DFT results

gaseous Rh(dmae)2, name: bis(2-dimethylaminoethoxo)rhodium; binary-encounter-Bethe (BEB) theory on Hartree-Fock orbitals with an ωB97M-V threshold (remark: not checked against measurements; Hartree-Fock's electronic state may differ from DFT's); electron-impact ionization rate coefficient (Maxwellian electrons, kT = 2 eV) 8.6e-16 m³/s; electron-impact ionization rate coefficient (Maxwellian electrons, kT = 3 eV) 6.1e-15 m³/s; electron-impact ionization rate coefficient (Maxwellian electrons, kT = 5 eV) 3.9e-14 m³/s; electron-impact ionization rate coefficient (Maxwellian electrons, kT = 10 eV) 2.1e-13 m³/s
amorphous HfO<sub>2</sub> surface with an OH density of 6.7 nm⁻², MoCl5 adsorbed on a full inhibitor layer of ethanol (bound by EtOH + OH* → C2H5O* + H2O; 5.9 per nm²), less one molecule per cell,, A = 1.19 nm², P = 10 Pa; transition-state theory on HSE06-D3(BJ)//r²SCAN+rVV10 (remark: not checked against measurements; its electronic state is in doubt; one patch of a glass that a learned potential made; the adsorbed precursor has a lower state, perhaps behind a barrier; with estimated vibrations); log10 of the equilibrium fractional coverage by the intact molecule, ignoring reactions (400 °C) -7.8